Computed values

formula	case	theory	E_vac − E_CBM [eV]
MoSe₂	free-standing 2D crystal, uniaxial strain εyy = +2.4%, y in-plane and ⊥ shortest lattice vector	DFT (PBE)	4.00